PW91 predicts that rock-salt TiN (#225) (-2% strain applied along the [001] axis) has a density of electronic states g(E) within roughly 0.2 eV on either side of the Fermi level of 0.423 states/eV per atom, a Fermi velocity averaged over the Fermi surface of 7.012 10⁵ m/s, a strain energy of 6.760 meV per atom and a uniaxial tensile stress (negative in compression) of -11.37 GPa.
PBEsol gives MoHfN₂ (#58) (-1% strain applied along the [010] axis) a density of electronic states g(E) within roughly 0.2 eV on either side of the Fermi level of 0.445 states/eV per atom, a strain energy of 2.255 meV per atom and a uniaxial tensile stress (negative in compression) of -6.278 GPa.
r²SCAN gives CdGePAs (#160) a density of electronic states g(E) within roughly 0.2 eV on either side of the Fermi level of 0.317 states/eV per atom.
PBE gives Sn2Zn2S3Se (P3m1) (on the lattice of Hg2Zn2S3Se) a density of electronic states g(E) within roughly 0.2 eV on either side of the Fermi level of 0.097 states/eV per atom.
PW91 gives NiTi₃Si₄ (#6) (+2% (001) biaxial strain) a density of electronic states g(E) within roughly 0.2 eV on either side of the Fermi level of 0.496 states/eV per atom.
PBEsol gives AuCoTiLa (#38) a density of electronic states g(E) within roughly 0.2 eV on either side of the Fermi level of 1.015 states/eV per atom and a Fermi velocity averaged over the Fermi surface of 2.436 10⁵ m/s.
PBEsol gives Ba2PdHgO4 (P4/mmm) (remark: doubtful) a density of electronic states g(E) within roughly 0.2 eV on either side of the Fermi level of 0.259 states/eV per atom.
optB88-vdW gives Pt₆MoNb (#187) (+1% strain applied along the [0001] axis) a density of electronic states g(E) within roughly 0.2 eV on either side of the Fermi level of 0.581 states/eV per atom, a strain energy of 1.454 meV per atom and a uniaxial tensile stress (negative in compression) of 3.031 GPa.
optB88-vdW predicts that fluorite-type SnO₂ has a density of electronic states g(E) within roughly 0.2 eV on either side of the Fermi level of 0.021 states/eV per atom.
LDA predicts that In₃Ag₃Mg₂ (#187) (+2.4% (0001) biaxial strain) has a density of electronic states g(E) within roughly 0.2 eV on either side of the Fermi level of 0.280 states/eV per atom, a strain energy of 7.298 meV per atom and an average in-plane normal stress (+ tensile, − compressive) of 2.448 GPa.
PBE gives WZrS3Se (P3m1) a density of electronic states g(E) within roughly 0.2 eV on either side of the Fermi level of 0.285 states/eV per atom.
PBEsol gives Ag₅MnV (#8) (remark: not the ground state) a density of electronic states g(E) within roughly 0.2 eV on either side of the Fermi level of 0.785 states/eV per atom, a DOS spin polarization near E_F of 48.65 % and a maximum local spin moment of 3.927 μ_B.